Computed values

NaSeAsS (#9), neutral antisite sulfur on the selenium sublattice (S_Se), 32-atom supercell; hybrid DFT (HSE06); average outward movement of the atoms coordinating the defect site: -0.059 Å; maximum host-atom displacement Δr_max: 0.090 Å
AlB3As4 (R3m), (11-20) surface, 8.7 Å film; PET-MAD-S 1.6 (machine-learned potential); surface energy σ: 0.94 J m-2
MnCo3Ga4 (P4/mmm); PET-OMat-S (machine-learned potential); single-crystal elastic constant C44: 92.39 GPa; VRH Poisson's ratio: 0.308; polycrystalline longitudinal sound velocity: 5.228 km s⁻¹; transverse sound velocity vt of the polycrystalline aggregate: 2.752 km s⁻¹; elastic Debye temperature θD: 396.4 K
6R-TaS2 (#160), tellurium substitutional on tantalum (Te_Ta) (site 2 of 2), 1 of 8 replaced; optB88-vdW; substitutional energy: 5.55 eV